First-principles data

At the DFT-LDA level, rhombohedral InGa3P2Sb2 in R3m shows a near-Fermi-level density of states (DOS, window half-width ≈ 0.2 eV) of 0.035 states/eV per atom. At the GGA-PBE level, orthorhombic hafnium molybdenum nitride (HfMoN2) in Pnnm (under uniaxial strain of +1% in the [010] direction) shows a near-Fermi-level density of states (DOS, window half-width ≈ 0.2 eV) of 0.409 states/eV per atom. According to GGA-PBEsol, tetragonal strontium platinum arsenide (SrPt2As2) in P4/nmm (under uniaxial strain of +1.5% in the [100] direction) (remark: doubtful: the k-mesh, or the interpolation on it, may be too coarse) has a near-Fermi-level density of states (DOS, window half-width ≈ 0.2 eV) of 0.605 states/eV per atom. At the PBE+D3(BJ) level, GeSi2C2Sn in P3m1 (+2.4% biaxial strain in the (0001) plane) shows a near-Fermi-level density of states (DOS, window half-width ≈ 0.2 eV) of 0.108 states/eV per atom. According to r²SCAN, tetragonal chromium titanium hafnium nitride (CrTi3HfN5) in I4mm has a near-Fermi-level density of states (DOS, window half-width ≈ 0.2 eV) of 0.351 states/eV per atom, a DOS spin polarization near E_F of -8.30 % and a largest single-site spin moment (m_max) of 2.259 Bohr magnetons. At the WC level, rhombohedral titanium nickel silicide (TiNiSi4) in R-3m shows a near-Fermi-level density of states (DOS, window half-width ≈ 0.2 eV) of 0.360 states/eV per atom. According to GGA-PBE, Cu3Au-type PtNi3 has a near-Fermi-level density of states (DOS, window half-width ≈ 0.2 eV) of 1.580 states/eV per atom, a DOS spin polarization near E_F of -65.16 % and a largest single-site spin moment (m_max) of 0.709 Bohr magnetons. According to PW91, TaCu in Cmmm (on the lattice of TaAg) has a near-Fermi-level density of states (DOS, window half-width ≈ 0.2 eV) of 0.766 states/eV per atom and a ⟨v_F⟩ of 5.144 10⁵ m/s. According to LAK, orthorhombic gold bismuth hydride (AuBiH4) in Cmmm (pressurized to 1 GPa) has a near-Fermi-level density of states (DOS, window half-width ≈ 0.2 eV) of 0.190 states/eV per atom. According to GGA-PBE, SrPtSb in P-6m2 (+0.75% biaxial strain in the (0001) plane) has a near-Fermi-level density of states (DOS, window half-width ≈ 0.2 eV) of 0.502 states/eV per atom, a ⟨v_F⟩ of 5.955 10⁵ m/s, a ΔE vs. the undeformed cell of 1.376 meV atom⁻¹ and a mean biaxial stress (tension positive) of 1.198 GPa. According to GGA-PBEsol, hexagonal tantalum indium sulfide (TaInS2) in P-6m2 has a near-Fermi-level density of states (DOS, window half-width ≈ 0.2 eV) of 0.374 states/eV per atom and a ⟨v_F⟩ of 4.909 10⁵ m/s. At the revPBE level, hexagonal Ru6GaSn intermetallic in P-6m2 shows a near-Fermi-level density of states (DOS, window half-width ≈ 0.2 eV) of 1.333 states/eV per atom, a DOS spin polarization near E_F of 2.94 % and a largest single-site spin moment (m_max) of 0.350 Bohr magnetons.